First-principles data

Crystal & Case & Theory & Remark & Result \\
\hline
GaN (P63mc) with Si on 1.39% of the Ga sites (6.1×10²⁰ cm⁻³) & periodic array of neutral dopants, at the undoped r2SCAN lattice, no spin-orbit coupling & TASK on r2SCAN geometries & the same calculation in HSE06 missed its lab check & electron optical mass parallel to c for the rigid-band host at equal carrier concentration 0.333 m_0; conductivity effective mass perpendicular to c (pristine host, rigid-band model, same electron density) 0.379 m_0 \\
4H-SiC (P63mc) with a substitutional B concentration of 1.0×10²¹/cm³ (2.08% of Si lattice sites) & periodic array of neutral dopants, site beside 4 C (hexagonal), at the undoped r2SCAN lattice, site symmetry 3m, no spin-orbit coupling & HSE06 on r2SCAN geometries & this method missed its lab check; another form is close in energy, and other methods may prefer it & conductivity effective mass along c for the undoped host with rigid bands at the same hole concentration 0.959 m_0; m*_opt ⊥ c (rigid-band model of the undoped host at the same hole density) 1.08 m_0 \\
4H-SiC (P63mc) with a substitutional Al concentration of 1.0×10²¹/cm³ (2.08% of Si lattice sites) & periodic array of neutral dopants, site beside 4 C (hexagonal), at the undoped r2SCAN lattice, site symmetry 3m, no spin-orbit coupling & TASK on r2SCAN geometries & the same calculation in HSE06 missed its lab check; another form is close in energy, and other methods may prefer it & conductivity effective mass along c for the undoped host with rigid bands at the same hole concentration 0.942 m_0; m*_opt ⊥ c (rigid-band model of the undoped host at the same hole density) 1.07 m_0 \\
InGaZnO4 (R3m) with Nb on 11.1% of the Zn sites (1.4×10²¹ cm⁻³) & crystal with Ga and Zn in separate layers, periodic array of neutral dopants, at the undoped r2SCAN lattice, no spin-orbit coupling & r2SCAN & the same calculation in HSE06 missed its lab check & electron optical mass parallel to c for the rigid-band host at equal carrier concentration 0.519 m_0; conductivity effective mass perpendicular to c (pristine host, rigid-band model, same electron density) 0.444 m_0 \\
P63mc phase of ZnO incorporating 2.6×10²¹ H atoms per cm³ in place of 6.25% of its O atoms & periodic array of neutral dopants, at the undoped r2SCAN lattice, site symmetry 3m, no spin-orbit coupling & HSE06 on r2SCAN geometries & this method missed its lab check; another form is close in energy, and other methods may prefer it & electron optical mass parallel to c for the rigid-band host at equal carrier concentration 0.538 m_0; conductivity effective mass perpendicular to c (pristine host, rigid-band model, same electron density) 0.557 m_0 \\
SnO₂ (P42/mnm) with a substitutional chlorine concentration of 1.7×10²¹ cm⁻³ (3.12% of the oxygen positions) & periodic array of neutral dopants, at the undoped r2SCAN lattice, site symmetry mm2, no spin-orbit coupling & r2SCAN & the same calculation in HSE06 missed its lab check; another form is close in energy, and other methods may prefer it & electron optical mass parallel to c for the rigid-band host at equal carrier concentration 0.399 m_0; conductivity effective mass perpendicular to c (pristine host, rigid-band model, same electron density) 0.489 m_0 \\
4H-SiC:B (P63mc, 1.56% of Si sites, [B] = 7.6×10²⁰ cm⁻³) & periodic array of neutral dopants, site beside 4 C (hexagonal), at the undoped r2SCAN lattice, site symmetry 3m, no spin-orbit coupling & HSE06 on r2SCAN geometries & this method missed its lab check; another form is close in energy, and other methods may prefer it & conductivity effective mass along c for the undoped host with rigid bands at the same hole concentration 1.01 m_0; m*_opt ⊥ c (rigid-band model of the undoped host at the same hole density) 1.08 m_0 \\
GaN (P63mc) with Be on 2.78% of the Ga sites (1.2×10²¹ cm⁻³) & periodic array of neutral dopants, at the undoped r2SCAN lattice, no spin-orbit coupling & LAK on r2SCAN geometries & the same calculation in HSE06 missed its lab check & conductivity effective mass along c for the undoped host with rigid bands at the same hole concentration 1.47 m_0; m*_opt ⊥ c (rigid-band model of the undoped host at the same hole density) 1.45 m_0 \\
hexagonal ZnO (P63mc) in which In substitutes for 2.08% of the Zn (dopant concentration 8.8×10²⁰ cm⁻³) & periodic array of neutral dopants, at the undoped r2SCAN lattice, no spin-orbit coupling & r2SCAN & the same calculation in HSE06 missed its lab check & electron optical mass parallel to c for the rigid-band host at equal carrier concentration 0.425 m_0; conductivity effective mass perpendicular to c (pristine host, rigid-band model, same electron density) 0.444 m_0 \\
P63mc phase of ZnO incorporating 1.2×10²¹ Hf atoms per cm³ in place of 2.78% of its Zn atoms & periodic array of neutral dopants, at the undoped r2SCAN lattice, no spin-orbit coupling & HSE06 on r2SCAN geometries & this method missed its lab check & electron optical mass parallel to c for the rigid-band host at equal carrier concentration 0.520 m_0; conductivity effective mass perpendicular to c (pristine host, rigid-band model, same electron density) 0.540 m_0 \\
niobium-doped R3m InGaZnO₄ with a dopant concentration of 1.4×10²¹ cm⁻³ (11.1% of the indium sites) & crystal with Ga and Zn in separate layers, periodic array of neutral dopants, at the undoped r2SCAN lattice, site symmetry m, no spin-orbit coupling & LAK on r2SCAN geometries & the same calculation in HSE06 missed its lab check; another form is close in energy, and other methods may prefer it & electron optical mass parallel to c for the rigid-band host at equal carrier concentration 0.518 m_0; conductivity effective mass perpendicular to c (pristine host, rigid-band model, same electron density) 0.444 m_0 \\
SnO₂ (P42/mnm) with a substitutional antimony concentration of 1.1×10²¹ cm⁻³ (4.17% of the tin positions) & periodic array of neutral dopants, at the undoped r2SCAN lattice, no spin-orbit coupling & LAK on r2SCAN geometries & the same calculation in HSE06 missed its lab check & electron optical mass parallel to c for the rigid-band host at equal carrier concentration 0.358 m_0; conductivity effective mass perpendicular to c (pristine host, rigid-band model, same electron density) 0.439 m_0 \\
InGaZnO4 (R3m) with Al on 25% of the Zn sites (3.1×10²¹ cm⁻³) & crystal with Ga and Zn in separate layers, periodic array of neutral dopants, at the undoped r2SCAN lattice, no spin-orbit coupling & LAK on r2SCAN geometries & the same calculation in HSE06 missed its lab check & electron optical mass parallel to c for the rigid-band host at equal carrier concentration 0.960 m_0; conductivity effective mass perpendicular to c (pristine host, rigid-band model, same electron density) 0.555 m_0 \\
2H-MoS₂ (P63/mmc) containing 2.3×10²¹ cm⁻³ substitutional As_S defects (6.25% of S sites) & bulk layered crystal, periodic array of neutral dopants, at the undoped r2SCAN+rVV10 lattice, no spin-orbit coupling & LAK on r2SCAN+rVV10 geometries & the same calculation in HSE06 missed its lab check & conductivity effective mass along c for the undoped host with rigid bands at the same hole concentration 1.14 m_0; m*_opt ⊥ c (rigid-band model of the undoped host at the same hole density) 0.899 m_0 \\
InGaZnO4 (R3m) with Si on 4% of the In sites (4.9×10²⁰ cm⁻³) & crystal with Ga and Zn in separate layers, periodic array of neutral dopants, at the undoped r2SCAN lattice, no spin-orbit coupling & r2SCAN & the same calculation in HSE06 missed its lab check & electron optical mass parallel to c for the rigid-band host at equal carrier concentration 0.355 m_0; conductivity effective mass perpendicular to c (pristine host, rigid-band model, same electron density) 0.354 m_0 \\
ZnO (P63mc) with Br on 2.78% of the O sites (1.2×10²¹ cm⁻³) & periodic array of neutral dopants, at the undoped r2SCAN lattice, no spin-orbit coupling & LAK on r2SCAN geometries & the same calculation in HSE06 missed its lab check & electron optical mass parallel to c for the rigid-band host at equal carrier concentration 0.458 m_0; conductivity effective mass perpendicular to c (pristine host, rigid-band model, same electron density) 0.475 m_0 \\
4H-SiC (P63mc) with a substitutional P concentration of 3.0×10²¹/cm³ (6.25% of Si lattice sites) & periodic array of neutral dopants, site beside 4 C (quasi-cubic), at the undoped r2SCAN lattice, site symmetry 3m, no spin-orbit coupling & LAK on r2SCAN geometries & the same calculation in HSE06 missed its lab check; another form is close in energy, and other methods may prefer it & electron optical mass parallel to c for the rigid-band host at equal carrier concentration 1.39 m_0; conductivity effective mass perpendicular to c (pristine host, rigid-band model, same electron density) 0.398 m_0 \\
rhombohedral (R3m) InGaZnO₄ in which 4% of the Ga is replaced by Sn ([Sn] = 4.9×10²⁰ cm⁻³) & crystal with Ga and Zn in separate layers, periodic array of neutral dopants, at the undoped r2SCAN lattice, no spin-orbit coupling & r2SCAN & the same calculation in HSE06 missed its lab check & electron optical mass parallel to c for the rigid-band host at equal carrier concentration 0.355 m_0; conductivity effective mass perpendicular to c (pristine host, rigid-band model, same electron density) 0.354 m_0 \\
Si₃Ge (space group P-4m2) in which Te replaces 2.08% of the Si atoms (7.5×10²⁰ cm⁻³) & ordered alloy, periodic array of neutral dopants, site beside 2 Si and 2 Ge, at the undoped r2SCAN lattice, site symmetry mm2, no spin-orbit coupling & HSE06 on r2SCAN geometries & this method missed its lab check; another form is close in energy, and other methods may prefer it & electron optical mass parallel to c for the rigid-band host at equal carrier concentration 0.470 m_0; conductivity effective mass perpendicular to c (pristine host, rigid-band model, same electron density) 0.435 m_0 \\
hexagonal 2H-WSe₂ (P63/mmc) with W sites 4.17% occupied by Nb (6.7×10²⁰ dopants/cm³) & bulk layered crystal, periodic array of neutral dopants, at the undoped r2SCAN+rVV10 lattice, no spin-orbit coupling & TASK on r2SCAN+rVV10 geometries & the same calculation in HSE06 missed its lab check & conductivity effective mass along c for the undoped host with rigid bands at the same hole concentration 1.18 m_0; m*_opt ⊥ c (rigid-band model of the undoped host at the same hole density) 0.708 m_0 \\
Si₃Ge:P (host space group P-4m2, [P] = 1.9×10²⁰ cm⁻³, 1.56% of Ge sites) & ordered alloy, periodic array of neutral dopants, at the undoped r2SCAN lattice, no spin-orbit coupling & LAK on r2SCAN geometries & the same calculation in HSE06 missed its lab check & electron optical mass parallel to c for the rigid-band host at equal carrier concentration 0.315 m_0; conductivity effective mass perpendicular to c (pristine host, rigid-band model, same electron density) 0.557 m_0 \\
titanium-doped R3m InGaZnO₄ with a dopant concentration of 1.4×10²¹ cm⁻³ (11.1% of the gallium sites) & crystal with Ga and Zn in separate layers, periodic array of neutral dopants, at the undoped r2SCAN lattice, no spin-orbit coupling & TASK on r2SCAN geometries & the same calculation in HSE06 missed its lab check; dopant states pin the Fermi level, so the carrier count is an estimate & electron optical mass parallel to c for the rigid-band host at equal carrier concentration 0.467 m_0; conductivity effective mass perpendicular to c (pristine host, rigid-band model, same electron density) 0.424 m_0 \\
InGaZnO4 (R3m) with Zr on 11.1% of the In sites (1.4×10²¹ cm⁻³) & crystal with Ga and Zn in separate layers, periodic array of neutral dopants, at the undoped r2SCAN lattice, no spin-orbit coupling & HSE06 on r2SCAN geometries & this method missed its lab check & electron optical mass parallel to c for the rigid-band host at equal carrier concentration 0.534 m_0; conductivity effective mass perpendicular to c (pristine host, rigid-band model, same electron density) 0.424 m_0 \\
P63mc phase of ZnO incorporating 2.6×10²¹ Al atoms per cm³ in place of 6.25% of its Zn atoms & periodic array of neutral dopants, at the undoped r2SCAN lattice, no spin-orbit coupling & TASK on r2SCAN geometries & the same calculation in HSE06 missed its lab check & electron optical mass parallel to c for the rigid-band host at equal carrier concentration 0.545 m_0; conductivity effective mass perpendicular to c (pristine host, rigid-band model, same electron density) 0.567 m_0 \\
tin-doped R3m InGaZnO₄ with a dopant concentration of 1.4×10²¹ cm⁻³ (11.1% of the gallium sites) & crystal with Ga and Zn in separate layers, periodic array of neutral dopants, at the undoped r2SCAN lattice, no spin-orbit coupling & r2SCAN & the same calculation in HSE06 missed its lab check & electron optical mass parallel to c for the rigid-band host at equal carrier concentration 0.519 m_0; conductivity effective mass perpendicular to c (pristine host, rigid-band model, same electron density) 0.444 m_0 \\
InGaZnO4 (R3m) with Si on 25% of the Ga sites (3.1×10²¹ cm⁻³) & crystal with Ga and Zn in separate layers, periodic array of neutral dopants, at the undoped r2SCAN lattice, no spin-orbit coupling & TASK on r2SCAN geometries & the same calculation in HSE06 missed its lab check & electron optical mass parallel to c for the rigid-band host at equal carrier concentration 1.07 m_0; conductivity effective mass perpendicular to c (pristine host, rigid-band model, same electron density) 0.549 m_0 \\
rhombohedral (R3m) InGaZnO₄ in which 6.25% of the Ga is replaced by Sn ([Sn] = 7.7×10²⁰ cm⁻³) & crystal with Ga and Zn in separate layers, periodic array of neutral dopants, at the undoped r2SCAN lattice, no spin-orbit coupling & LAK on r2SCAN geometries & the same calculation in HSE06 missed its lab check & electron optical mass parallel to c for the rigid-band host at equal carrier concentration 0.400 m_0; conductivity effective mass perpendicular to c (pristine host, rigid-band model, same electron density) 0.391 m_0 \\
hexagonal GaN (P63mc) in which O substitutes for 1.39% of the N (dopant concentration 6.1×10²⁰ cm⁻³) & periodic array of neutral dopants, at the undoped r2SCAN lattice, no spin-orbit coupling & r2SCAN & the same calculation in HSE06 missed its lab check & electron optical mass parallel to c for the rigid-band host at equal carrier concentration 0.343 m_0; conductivity effective mass perpendicular to c (pristine host, rigid-band model, same electron density) 0.386 m_0 \\
4H-SiC (P63mc) with a substitutional As concentration of 1.3×10²¹/cm³ (2.78% of C lattice sites) & periodic array of neutral dopants, site beside 4 Si (hexagonal), at the undoped r2SCAN lattice, site symmetry 3m, no spin-orbit coupling & r2SCAN & the same calculation in HSE06 missed its lab check; another form is close in energy, and other methods may prefer it & electron optical mass parallel to c for the rigid-band host at equal carrier concentration 0.694 m_0; conductivity effective mass perpendicular to c (pristine host, rigid-band model, same electron density) 0.376 m_0 \\
4H-SiC:P (P63mc, 0.781% of C sites, [P] = 3.8×10²⁰ cm⁻³) & periodic array of neutral dopants, site beside 4 Si (quasi-cubic), at the undoped r2SCAN lattice, site symmetry 3m, no spin-orbit coupling & r2SCAN & the same calculation in HSE06 missed its lab check; another form is close in energy, and other methods may prefer it & electron optical mass parallel to c for the rigid-band host at equal carrier concentration 0.450 m_0; conductivity effective mass perpendicular to c (pristine host, rigid-band model, same electron density) 0.389 m_0 \\
4H-SiC (P63mc) with N on 2.08% of the C sites (1.0×10²¹ cm⁻³) & periodic array of neutral dopants, site beside 4 Si (quasi-cubic), at the undoped r2SCAN lattice, site symmetry 3m, no spin-orbit coupling & r2SCAN & the same calculation in HSE06 missed its lab check; another form is close in energy, and other methods may prefer it & electron optical mass parallel to c for the rigid-band host at equal carrier concentration 0.613 m_0; conductivity effective mass perpendicular to c (pristine host, rigid-band model, same electron density) 0.374 m_0 \\
SnO2 (P42/mnm) with Br on 3.12% of the O sites (1.7×10²¹ cm⁻³) & periodic array of neutral dopants, at the undoped r2SCAN lattice, site symmetry m, no spin-orbit coupling & LAK on r2SCAN geometries & the same calculation in HSE06 missed its lab check; another form is close in energy, and other methods may prefer it & electron optical mass parallel to c for the rigid-band host at equal carrier concentration 0.397 m_0; conductivity effective mass perpendicular to c (pristine host, rigid-band model, same electron density) 0.489 m_0 \\